Simulation summary

compound, system, functional, remark, result
"He–Lu pair (neutral atoms, isolated)", "lowest state found, referenced to the free atoms", scalar-relativistic LDA, not checked against measurements, interaction energy (0.1 Å apart) 8863.6 eV; interaction energy (0.125 Å apart) 6075.7 eV; interaction energy (0.15 Å apart) 4363.2 eV; interaction energy (0.2 Å apart) 2432.7 eV; interaction energy (0.25 Å apart) 1469.3 eV; interaction energy (0.3 Å apart) 951.1 eV
"Be–Pb pair (neutral atoms, isolated)", "lowest state found, referenced to the free atoms", scalar-relativistic LDA, not checked against measurements, interaction energy (0.15 Å apart) 9424.5 eV; interaction energy (0.2 Å apart) 5248.4 eV; interaction energy (0.25 Å apart) 3258.9 eV; interaction energy (0.3 Å apart) 2157.4 eV; interaction energy (0.35 Å apart) 1477.0 eV; interaction energy (0.4 Å apart) 1040.0 eV
"Ti–As pair (neutral atoms, isolated)", "lowest state found, referenced to the free atoms", scalar-relativistic CCSD(T), not checked against measurements, interaction energy (0.25 Å apart) 7872.0 eV; interaction energy (0.3 Å apart) 5116.8 eV; interaction energy (0.35 Å apart) 3522.7 eV; interaction energy (0.4 Å apart) 2511.6 eV; interaction energy (0.45 Å apart) 1752.6 eV; interaction energy (0.5 Å apart) 1248.9 eV
an isolated pair of neutral Co and Hf atoms, "lowest electronic state found, relative to the separate atoms", scalar-relativistic r²SCAN, "not checked against measurements; r2SCAN's free Co atom has a configuration that isn't the lowest in CCSD(T); lacks spin-orbit coupling, which matters here", interaction energy (1 Å apart) 121.3 eV; interaction energy (1.1 Å apart) 70.03 eV; interaction energy (1.2 Å apart) 39.48 eV; interaction energy (1.3 Å apart) 21.21 eV; interaction energy (1.4 Å apart) 10.26 eV; interaction energy (1.5 Å apart) 3.911 eV
an isolated pair of neutral Xe and Cs atoms, "lowest electronic state found, relative to the separate atoms", scalar-relativistic r²SCAN, not checked against measurements, interaction energy (1.4 Å apart) 95.38 eV; interaction energy (1.5 Å apart) 70.89 eV; interaction energy (1.6 Å apart) 53.50 eV; interaction energy (1.8 Å apart) 30.29 eV; interaction energy (2 Å apart) 16.96 eV; interaction energy (2.2 Å apart) 9.549 eV
an isolated pair of neutral C and Bi atoms, "lowest electronic state found, relative to the separate atoms", scalar-relativistic CCSD(T), not checked against measurements, interaction energy (0.7 Å apart) 278.7 eV
"C–Pb pair (neutral atoms, isolated)", "lowest state found, referenced to the free atoms", scalar-relativistic CCSD(T), not checked against measurements, interaction energy (0.3 Å apart) 3182.4 eV; interaction energy (0.35 Å apart) 2154.8 eV; interaction energy (0.4 Å apart) 1512.6 eV; interaction energy (0.45 Å apart) 1095.5 eV; interaction energy (0.5 Å apart) 810.0 eV; interaction energy (0.6 Å apart) 456.8 eV
an isolated pair of neutral N and Sn atoms, "lowest electronic state found, relative to the separate atoms", scalar-relativistic LDA, not checked against measurements, interaction energy (0.15 Å apart) 11415.3 eV; interaction energy (0.2 Å apart) 6639.6 eV; interaction energy (0.25 Å apart) 4118.3 eV; interaction energy (0.3 Å apart) 2695.8 eV; interaction energy (0.35 Å apart) 1859.3 eV; interaction energy (0.4 Å apart) 1338.1 eV
an isolated pair of neutral La and Au atoms, "lowest electronic state found, relative to the separate atoms", scalar-relativistic r²SCAN, not checked against measurements; r2SCAN's free La atom has a configuration that isn't the lowest in CCSD(T), interaction energy (2 Å apart) 0.853 eV; interaction energy (2.2 Å apart) -1.823 eV; interaction energy (2.4 Å apart) -3.061 eV
an isolated pair of neutral Ar and Ti atoms, "lowest electronic state found, relative to the separate atoms", scalar-relativistic MP2, not checked against measurements, interaction energy (2 Å apart) 2.251 eV; interaction energy (2.2 Å apart) 1.233 eV; interaction energy (2.4 Å apart) 0.757 eV; interaction energy (2.6 Å apart) 0.500 eV; interaction energy (2.8 Å apart) 0.335 eV; interaction energy (3 Å apart) 0.218 eV
an isolated pair of neutral V and Nb atoms, "lowest electronic state found, relative to the separate atoms", scalar-relativistic r²SCAN, not checked against measurements, interaction energy (0.25 Å apart) 9756.7 eV; interaction energy (0.3 Å apart) 6491.7 eV; interaction energy (0.35 Å apart) 4348.8 eV; interaction energy (0.4 Å apart) 3009.2 eV; interaction energy (0.45 Å apart) 2160.2 eV; interaction energy (0.5 Å apart) 1586.7 eV
"N–Ga pair (neutral atoms, isolated)", "lowest state found, referenced to the free atoms", scalar-relativistic PBE0, not checked against measurements, interaction energy (1.5 Å apart) -0.315 eV; interaction energy (1.6 Å apart) -1.410 eV
"Cl–Ru pair (neutral atoms, isolated)", "lowest state found, referenced to the free atoms", scalar-relativistic ωB97M-V, not checked against measurements, interaction energy (2 Å apart) -3.302 eV
an isolated pair of neutral P and Fe atoms, "lowest electronic state found, relative to the separate atoms", scalar-relativistic r²SCAN, not checked against measurements, interaction energy (0.2 Å apart) 7478.2 eV; interaction energy (0.25 Å apart) 4764.0 eV; interaction energy (0.3 Å apart) 3114.3 eV; interaction energy (0.35 Å apart) 2111.0 eV; interaction energy (0.4 Å apart) 1479.6 eV; interaction energy (0.45 Å apart) 1063.2 eV
"Na–Ti pair (neutral atoms, isolated)", "lowest state found, referenced to the free atoms", scalar-relativistic r²SCAN, not checked against measurements; r2SCAN's free Ti atom has a configuration that isn't the lowest in CCSD(T), interaction energy (2.2 Å apart) 0.332 eV; interaction energy (2.4 Å apart) -0.133 eV; interaction energy (2.6 Å apart) -0.404 eV
"C–Al pair (neutral atoms, isolated)", "lowest state found, referenced to the free atoms", scalar-relativistic Hartree-Fock, not checked against measurements, interaction energy (0.07 Å apart) 10154.9 eV; interaction energy (0.1 Å apart) 6038.5 eV; interaction energy (0.125 Å apart) 4241.9 eV; interaction energy (0.15 Å apart) 3132.7 eV; interaction energy (0.2 Å apart) 1903.8 eV; interaction energy (0.25 Å apart) 1264.6 eV
"F–Mg pair (neutral atoms, isolated)", "lowest state found, referenced to the free atoms", scalar-relativistic CCSD(T), not checked against measurements; the basis may hold a barely bound electron too tightly, interaction energy (0.125 Å apart) 5766.8 eV
"Kr–Rb pair (neutral atoms, isolated)", "lowest state found, referenced to the free atoms", scalar-relativistic MP2, not checked against measurements, interaction energy (0.3 Å apart) 8503.3 eV; interaction energy (0.35 Å apart) 5760.0 eV; interaction energy (0.4 Å apart) 3988.3 eV; interaction energy (0.45 Å apart) 2872.2 eV; interaction energy (0.5 Å apart) 2148.4 eV; interaction energy (0.6 Å apart) 1166.8 eV
"Kr–Zr pair (neutral atoms, isolated)", "lowest state found, referenced to the free atoms", scalar-relativistic ωB97M-V, not checked against measurements, interaction energy (1.3 Å apart) 62.82 eV; interaction energy (1.4 Å apart) 43.27 eV; interaction energy (1.5 Å apart) 30.02 eV; interaction energy (1.6 Å apart) 20.91 eV; interaction energy (1.8 Å apart) 10.15 eV; interaction energy (2 Å apart) 4.812 eV
"N–Se pair (neutral atoms, isolated)", "lowest state found, referenced to the free atoms", scalar-relativistic r²SCAN, not checked against measurements, interaction energy (1.5 Å apart) -3.178 eV
"Ca–Kr pair (neutral atoms, isolated)", "lowest state found, referenced to the free atoms", scalar-relativistic LDA, not checked against measurements, interaction energy (2 Å apart) 3.809 eV; interaction energy (2.2 Å apart) 1.812 eV; interaction energy (2.4 Å apart) 0.878 eV; interaction energy (2.6 Å apart) 0.445 eV; interaction energy (2.8 Å apart) 0.234 eV; interaction energy (3 Å apart) 0.119 eV
an isolated pair of neutral Cs and La atoms, "lowest electronic state found, relative to the separate atoms", scalar-relativistic CCSD(T), not checked against measurements, interaction energy (0.9 Å apart) 530.7 eV; interaction energy (1 Å apart) 356.6 eV; interaction energy (1.1 Å apart) 249.8 eV; interaction energy (1.2 Å apart) 179.7 eV; interaction energy (1.3 Å apart) 130.5 eV; interaction energy (1.4 Å apart) 95.62 eV
"Ni–Y pair (neutral atoms, isolated)", "lowest state found, referenced to the free atoms", scalar-relativistic MP2, "not checked against measurements; less sure, as one determinant describes the pair poorly", interaction energy (1 Å apart) 101.8 eV; interaction energy (1.1 Å apart) 60.36 eV; interaction energy (1.2 Å apart) 34.79 eV
"V–Lu pair (neutral atoms, isolated)", "lowest state found, referenced to the free atoms", scalar-relativistic CCSD(T), not checked against measurements, interaction energy (0.8 Å apart) 353.8 eV; interaction energy (0.9 Å apart) 205.5 eV; interaction energy (1 Å apart) 123.1 eV; interaction energy (1.1 Å apart) 75.80 eV; interaction energy (1.2 Å apart) 47.42 eV; interaction energy (1.3 Å apart) 29.30 eV